First-principles data

Ta4N5 (I4/m), Ir on Ta's site, rich limits set by the pure elements or spontaneous vacancies, ignoring other compounds
functional: PBEsol on r²SCAN geometries
remark: not checked against measurements
defect formation energy of dissolved Ir, Ta-rich chemical potentials, bulk Ir reference: 5.93 eV
defect formation energy of dissolved Ir, N-rich chemical potentials, bulk Ir reference: 3.09 eV

Nb_Sn point defect in suspended monolayer 1T-SnS$_2$
functional: HSE
remark: such sites, shapes and spins missed their lab check
net spin magnetic moment (q = -1): 2 μ_B
shortest Nb–S bond length, charge state -1: 2.52 angstrom
Bader partial charge on the Nb atom, cell charge -1: 1.84 e

clean monoclinic HfO$_2$(-111) surface, band of the symmetric Hf-F stretch of F bonded to two Hf (mixed with the Hf-F stretch of F bonded to Hf and Mo; one mode per cell) at the reacting site after the step MoF6 → MoF5* + F*, A$_{cell}$ = 1.3 nm²
functional: rev-vdW-DF2
remark: other bonds also changed, which the equation doesn't show; the product may have lower forms
average length of the stretching bonds: 2.132 angstrom

bare rutile GeO2(110), ordered monolayer of the thiol C18H38S (R-SH → RS* + H*, R = octadecyl, H* on a surface anion)
functional: r²SCAN+rVV10 on rev-vdW-DF2 geometries
remark: not checked against measurements; sensitive to the slab's thickness; a small difference, which magnifies errors
reaction energy per additional molecule as coverage goes from 2.80 to 3.74 nm⁻² (negative if favourable): -2.3 eV

initially clean buckled-dimer Si(100)-p(2×2) with 10.2 Cl atoms added per nm², one impact of a neutral 35 eV Ar atom, normal incidence, impact parameter 1.55 Å to Cl (0.7 Å below the top) and 1.81 Å to another Cl (1.9 Å below the top), slab at 0 K, depths below the host's highest atom, negative above it
functional: r²SCAN molecular dynamics
remark: one trajectory, not a mean
potential energy change at 690.3 fs: 10.73 eV

interstitial H in a stack of monoclinic HfO$_2$(001) sandwiched between TiN(111) electrodes, 2.8 Å deep in the electrode from interface 1, areal density 6.3×10¹³ cm⁻²
functional: r²SCAN
remark: one site in one model
shortest bond distance from the H atom, to a neighboring Ti: 1.730 angstrom
Bader charge of the H atom: -0.40 e

Ge–Ge bond rupture on H₂O attack in aqueous medium (germanium represented by the cluster Ge(OH)F$_2$–GeH$_3$), associative mechanism, in pure water, 3 extra water molecules treated explicitly
functional: LC-ωPBE-D3(BJ)/SMD//B3LYP-D4
remark: this method missed its lab check; in ωB97M-V/SMD it lies below a neighboring minimum, so is no barrier from that side
ΔG(TS3, H transfer) vs. separated reactants at 25 °C: 178.9 kJ/mol

a-Ga$_2$O$_3$, Ga atom (bonded to 4 O and 1 H; to 5 O without the defect; 1.81 Å from the defect) at an O vacancy holding one H (charge +1; as H on metal; the missing O was bonded to 3 Ga; nearest metals Ga at 1.7 Å, Ga at 1.9 Å, Ga at 2.3 Å, Ga at 3.0 Å and Ga at 3.7 Å)
functional: r²SCAN
remark: not checked against measurements; a learned potential made the glass; without the cell's charged background, about 0.2 eV higher per unit of positive charge; with the core hole its sign may differ
ΔE$_B$(Ga 1s, initial state) with respect to the pristine-film Ga average: 0.40 eV
defect-induced initial-state shift in the Ga 1s binding energy of the same atom: 0.68 eV

a-In–Ga–Zn–O with cation ratio In:Ga:Zn = 3:1:2, O atom (bonded to 1 In, 1 Ga and 2 Zn; 3.33 Å from the defect) at interstitial H (charge +1; as a hydroxyl; nearest metals In at 2.4 Å, In at 2.4 Å, Ga at 2.4 Å, Zn at 2.6 Å and Zn at 3.2 Å)
functional: LAK on r²SCAN geometries
remark: such values missed their lab check; a learned potential made the glass
¹⁷O NMR quadrupolar coupling parameter C_Q: -1.96 MHz

AuAl$_2$ (Fm-3m), substitutional sodium on the gold site
functional: optB86b-vdW on r²SCAN geometries
remark: not checked against measurements
heat of solution of sodium (references: bulk Na and bulk Au): 4.23 eV

monoclinic ZrO2 (P21/c), Ti on Zr's site, charge -1, spin 1/2, about C1 symmetry, nucleus: Zr with 7 O at 2.06 to 2.29 Å, 3.43 Å from the atom with the most spin
functional: HSE
atomic spin population (Voronoi partitioning): 0.003 electrons
site-projected net spin of s character (PAW sphere): 0.001 electrons
d-orbital spin population in the atom's PAW sphere: 0.002 electrons

H interstitial in amorphous In-Ga-Mg-O (In:Ga:Mg = 1:1:1), -1 charge state, H–In and H–Mg bond lengths 1.80 and 2.00 Å, shortest H···O distance 2.48 Å
functional: r²SCAN
remark: a learned potential made the glass; this method's wavenumbers just missed their lab check
harmonic ν$_{max}$ of H: 1720 cm-1
H Bader charge: -0.56 e

reaction Hf(Cp)* + H* → Hf* + CpH* on Hf/N-terminated HfN(100)
functional: harmonic transition-state theory on r²SCAN+rVV10//rev-vdW-DF2
remark: the same calculation in rev-vdW-DF2 missed its lab check on barriers; only an estimate, as no saddle converged
log10 of the backward rate constant in site⁻¹ s⁻¹ at 300 °C and unit coverages: 6.8

I in place of one Ni atom in the top plane of the ferromagnetic Ni(100) surface, I relaxes off the site
functional: rev-vdW-DF2
remark: this method missed its lab check on pure metals; metastable, as the impurity lies lower away from the site
substitution energy with I referenced to HI(g) − ½ H$_2$(g) and Ni to ferromagnetic bulk Ni: -1.83 eV
segregation energy relative to the equivalent site 5.2 Å below the surface (negative if this site is favored): -3.88 eV

zinc blende ZnS with Ca on 8.33% of the cation sites, stress-free, one quasi-random Zn44Ca4S48 cell
functional: DFT-LDA
remark: not checked against measurements
lattice parameter a: 5.361 angstrom

an extra Ge atom in hydrogenated amorphous carbon (a-C:H) with 36% H, mean over cells' lowest sites
functional: r²SCAN
remark: not checked against measurements; the glass is a bond-switching model; charge or spin leaves the guest in some cells; inside a band
(+1/0) donor level above the valence band: -0.33 eV